monoclinic LaN2(010) surface in C2/c (6.1 Å film) was studied in DFT-r2SCAN, where its E_surf equals 1.09 J/m2.

trigonal Ni2CuIn2(11-20) surface in P3m1 (6.3 Å film) was studied in SevenNet-0 (machine-learned potential), where its E_surf equals 0.92 J/m2.

Within HSEsol, tetragonal Zr5AlPb2(101) surface in I4/mcm (12.3 Å film) (remark: doubtful: it includes the strain energy of another functional's geometry) is found to have an E_surf of 1.75 J/m2.

Within PET-OMat-S (machine-learned potential), tetragonal TiCo2Sn(110) surface in P4/mmm (4.3 Å film) is found to have an E_surf of 1.03 J/m2.

tetragonal TiAu3Zn2(110) surface in P4/mmm (8.6 Å film) was studied in DFT-r2SCAN, where its E_surf equals 1.15 J/m2.

hexagonal BaCrS3(10-10) surface in P63/mmc (11.4 Å film) was studied in DFT-r2SCAN (remark: doubtful: it includes the strain energy of another functional's geometry), where its E_surf equals 0.29 J/m2.

Within mBEEF, the (0001) surface of Fr2RbSb in P63/mmc (12.0 Å film) (remark: doubtful: it includes the strain energy of another functional's geometry) is found to have an E_surf of 0.11 J/m2.

Within HSEsol, rhombohedral TaNb2WC4(11-20) surface in R3m (4.7 Å film) (remark: doubtful: it includes the strain energy of another functional's geometry) is found to have an E_surf of 3.53 J/m2.

The (100) surface of Fe7Ir in I4/mmm (10.1 Å film) was studied in DFT-PBEsol, where its E_surf equals 2.81 J/m2.

Within DFT-r2SCAN, orthorhombic Ti3SiO(110) surface in Cmcm (9.0 Å film) is found to have an E_surf of 2.17 J/m2.

Within HISS, the (101) surface of Nb4CrSi3 in I4/mcm (4.4 Å film) (remark: doubtful: it includes the strain energy of another functional's geometry) is found to have an E_surf of 2.52 J/m2.

Within PBEsol+D3(BJ), monoclinic ordered Cd0.25Hg0.25Zn0.5Te(010) surface in Cm (8.8 Å film) (remark: doubtful: it includes the strain energy of another functional's geometry) is found to have an E_surf of 0.46 J/m2.

Within DFT-r2SCAN, the (110) surface of CoNiZnGe in F-43m (4.0 Å film) is found to have an E_surf of 1.30 J/m2.

hexagonal Ta2AgAl3(10-10) surface in P63/mmc (9.0 Å film) was studied in DFT-HSE06 (remark: doubtful: it includes the strain energy of another functional's geometry), where its E_surf equals 2.20 J/m2.

Within PET-OMat-S (machine-learned potential), rhombohedral SrAu6Ge(11-20) surface in R-3m (10.3 Å film) is found to have an E_surf of 0.64 J/m2.

Within PET-MAD-S 1.6 (machine-learned potential), rhombohedral ordered Cd0.8Zn0.2S0.8Se0.2(11-20) surface in R3m (4.1 Å film) is found to have an E_surf of 0.38 J/m2.

Within DFT-r2SCAN, tetragonal Ca4ZrPd5(110) surface in P4/mmm (9.7 Å film) is found to have an E_surf of 0.87 J/m2.

Within DFT-HSE06, the (110) surface of LaNi3Zn2 in Cmcm (6.1 Å film) (remark: doubtful: it includes the strain energy of another functional's geometry) is found to have an E_surf of 1.21 J/m2.

tetragonal LaPtAlSi2(100) surface in I4mm (6.5 Å film) was studied in HISS (remark: doubtful: it includes the strain energy of another functional's geometry), where its E_surf equals 1.19 J/m2.

Within DFT-HSE06, the (11-20) surface of ZnHfN2 in P3m1 (9.7 Å film) is found to have an E_surf of 1.62 J/m2.

The (010) surface of In2B2PAs3 in Cm (7.5 Å film) was studied in PET-OMat-S (machine-learned potential), where its E_surf equals 0.24 J/m2.

Within HISS, orthorhombic Sr2MgSb2(100) surface in Cmc21 (9.5 Å film) (remark: doubtful: it includes the strain energy of another functional's geometry) is found to have an E_surf of 0.79 J/m2.

monoclinic Au8InSn2(001) surface in C2/m (6.4 Å film) was studied in DFT-PBEsol, where its E_surf equals 0.72 J/m2.

Within TM, tetragonal Mg4RhNi(110) surface in P4/mmm (8.8 Å film) (remark: doubtful: it includes the strain energy of another functional's geometry) is found to have an E_surf of 1.48 J/m2.

Within r²SCAN+D3(BJ), tetragonal PdIn2(100) surface in I4/mcm (6.5 Å film) is found to have an E_surf of 1.10 J/m2.

Within DFT (LDA), orthorhombic Ir3B2(010) surface in Fdd2 (6.0 Å film) (remark: doubtful: it includes the strain energy of another functional's geometry) is found to have an E_surf of 3.20 J/m2.

tetragonal Hf2RuZn(110) surface in P4/mmm (6.8 Å film) was studied in r²SCAN+SOC, where its E_surf equals 1.98 J/m2.

orthorhombic ordered Cd0.2Hg0.8Se0.2Te0.8(010) surface in Imm2 (9.1 Å film) was studied in PET-OMAD-S+D3(BJ) (machine-learned potential), where its E_surf equals 0.39 J/m2.

tetragonal Pt2CuAl(100) surface in I4/mmm (9.9 Å film) was studied in DFT-r2SCAN, where its E_surf equals 2.05 J/m2.

tetragonal La4In2O(100) surface in I4/mmm (12.2 Å film) was studied in r²SCAN+D3(BJ), where its E_surf equals 1.04 J/m2.

orthorhombic LuCoH3(100) surface in Cmcm (3.5 Å film) was studied in DFT-HSE06 (remark: doubtful: it includes the strain energy of another functional's geometry), where its E_surf equals 0.98 J/m2.

Within DFT-HSE06, the (110) surface of ZrIr2Zn in Fm-3m (8.9 Å film) (remark: doubtful: it includes the strain energy of another functional's geometry) is found to have an E_surf of 2.27 J/m2.